When a surface Zr atom (bonded to 4 O, and to Cl of the adsorbate; 0.9 Å below the adsorbate-free surface's top heavy atom) beside reacted SiMe3Cl (split into C3H9Si (on O) and Cl (on Zr)) on bare monoclinic ZrO2(001) (coverage 0.93 per nm²) is calculated with r2SCAN on r2SCAN+rVV10 geometries (remark: the surface is metastable, as it has a lower form; other products may be lower), the Q<sub>Bader</sub> of Zr (ground state) is 2.53 e and the Bader charge on core-ionised Zr, counting the hole's positive charge is 2.56 e.